Simulation summary

Rb2CdO2(001) surface [Pbcn] (d_slab = 12.6 Å) was studied in SG4 (remark: doubtful: it includes the strain energy of another functional's geometry), where its surface energy γ equals 0.3 J/m2.
Within r2SCAN+SOC, ZrTiAs(100) surface [I4/mmm] (d_slab = 7.5 Å) (remark: doubtful: it includes the strain energy of another functional's geometry) is found to have a surface energy γ of 2.0 J/m2.
The (11-20) surface of Pb2CdSnSe4 [R3m] (6.3 Å film) was studied in DFT (PBEsol), where its VBM depth below vacuum equals 4.5 eV.
Within DFT-LDA, a neutral vacancy on the S sublattice (v_{S}) (site 1 of 3) in VSnS3Te [P3m1] (supercell of 24 atoms) (remark: doubtful: the cell, or its vacuum, may be too small for this result) is found to have a DOS near EF (about ±0.4 eV) of 0.511 states/eV per atom, a spin polarization around the Fermi energy of 20.31 %, a total spin magnetic moment of the cell of 2.641 μB and a largest atomic spin magnetic moment of 1.308 μB.
Ge substituting for P (site 2 of 2) in GaAl5N4P2 [Cm] (1 in 8) was studied in r2SCAN meta-GGA, where its cell length a equals 17.90 Å, its length of lattice vector b equals 3.319 Å, its unit-cell edge length c equals 5.420 Å, its average distance from the impurity site to the 4 nearest atoms equals 2.375 Å and its per-atom volume change ΔV/V0 equals 0.359 %.
Within HSE06 hybrid DFT, TiTaIr2(110) surface [P4/mmm] (d_slab = 8.2 Å) is found to have a calculated VBM–CBM gap of 0.0 eV.
A substitutional Sb impurity at the Cd site (Sb_{Cd}) (site 3 of 3) in MgCd6Te7 [Cm] (substituted fraction x = 1/12) was studied in DFT (PBEsol) (remark: doubtful: it relaxed to a cell whose proportions differ from the given one's by over 8%), where its ΔE_sub equals 2.2 eV.
Within DFT (PBEsol), a substitutional Sn impurity at the Ge site (Sn_{Ge}) (7-fold site) in Pt3Ge2 [Cmcm] (substituted fraction x = 1/12) is found to have a ΔE_sub of 0.2 eV.